DFT results

- GeSb2S4 (R-3m): optB86b-vdW average DOS within approximately ±0.2 eV of the Fermi level 0.428 states/eV per atom
- cubic Au2NiAg (F-43m): LDA lowest ω_opt(Γ) (< 0 if imaginary) 124.7 cm-1
- orthorhombic RbCdFeF6 (Imma): r2SCAN net spin moment 0.00 μ_B/atom
- trigonal GeSiCSn (P3m1): PBEsol cell length a 3.680 Å, c-axis lattice parameter 18.68 Å, density 5.264 g/cm³, ⟨dNN⟩ 2.126 Å, shortest Si–neighbor distance in the first coordination shell 1.868 Å, largest Si–ligand distance in the first coordination shell 1.899 Å
- cubic SrHfO3 (Pm-3m), pressure: 4.5 GPa: LDA mean atomic volume 13.1 Å3/atom
- orthorhombic Pd3Nb2Se8 (Pbam), (001) plane strained biaxially by -1%: PBEsol strain energy per atom 0.770 meV/atom, average in-plane stress (tensile positive) -0.481 GPa
- trigonal CdHg2SeTe2 (P3m1): r2SCAN (remark: without LO-TO splitting) highest optical phonon frequency at Γ 164 cm-1
- orthorhombic ordered Ba0.5Sr0.5TiO3 (Amm2): rigid-ion Morse (force field) (remark: doubtful) mean atomic volume 12.4 Å3/atom